With r2SCAN+rVV10, we obtain for a (102) slab of Ag2HgSiTe4 (I-4, no. 82) a γ_surf of 0.4 J m-2.
With r2SCAN+rVV10, we obtain for a (210) slab of ZnHfN2 (Pna21, no. 33) (remark: perhaps lowered by a distortion) a γ_surf of 2.0 J m-2.
With r2SCAN, we obtain for calcium hexaborate (CaB6O10) (P21/c, no. 14) a formation enthalpy of -2.7 eV per atom.
Calculations on CuHf15O32 (P1) with r2SCAN (remark: the magnetic order is undecided) yield a maximum local moment m_max of 1.00 Bohr magnetons, a μ_0M of 0.07 T and a min(E_non-FM) − E_FM of 0.0 meV per magnetic atom.
Calculations on ordered In0.5GaAl0.5O3 (C2/c, no. 15) with r2SCAN, with faces that a learned potential relaxed and DFT didn't yield an E_f (5 nm NP, from slabs relaxed by MLIP, not DFT) of -2.176 eV per atom.
Calculations on GaIr2O6 (P321, no. 150) with r2SCAN yield a mass per unit volume of 9.95 g cm⁻³, an energy relative to the most stable decomposition products of 72 meV/atom, an energy of cohesion of 4.94 eV per atom and a density of states at the Fermi level of 0.47 per eV per atom.
With HSE06, we obtain for YBiV2O8 (I-4m2, no. 119) a total magnetic moment per atom of 0.0 μB/atom.
With r2SCAN, we obtain for a (100) slab of Nb4ZnSi (P4/mcc, no. 124) a γ_surf of 2.4 J m-2.
With r2SCAN+rVV10, we obtain for Rb2PrCl5 (Pnma, no. 62) a Wulff shape elongation of 1.03, an ECS flatness of 1.077, a relative area of the most exposed facet family in the Wulff construction of 26 %, a weighted surface energy γ̄ (Wulff shape) of 0.31 J m-2, a ΔE_f (5 nm particle) of -2.507 eV per atom and a sphericity of the equilibrium crystal shape of 0.94.
With r2SCAN+D4, we obtain for ordered GaSe0.5S0.5 (Pnma, no. 62) a total magnetic moment per atom of 0.0 μB/atom.
Calculations on KAsO3 (P212121) with DD-r2SCANH with spin-orbit coupling yield a theoretical band-gap energy of 8.1 eV.
Calculations on rhombohedral KNbO3 (R3m) with r2SCAN yield a mass per unit volume of 4.59 g cm⁻³, an energy relative to the most stable decomposition products of -65 meV/atom and an energy of cohesion of 5.94 eV per atom. Measurements on KNbO3 (orthorhombic, Amm2) find a density of 4.621 g/cm³ (single crystal).
With r2SCAN+U, we obtain for CuZn7Ni8O16 (C2/m, no. 12) a B_0 of 199 GPa.
Calculations on AgMg2GaTe4 (I-42m, no. 121) with r2SCAN+rVV10 yield a formation enthalpy of -0.7 eV per atom.
With r2SCAN, we obtain for a (321) slab of dichromium boride (Cr2B) (I4/mcm, no. 140) (nonmagnetic calculation) a γ_surf of 3.9 J m-2.
Calculations on YRh2Si (P63/mmc, no. 194) with r2SCAN+rVV10 yield a theoretical band-gap energy of 0.0 eV.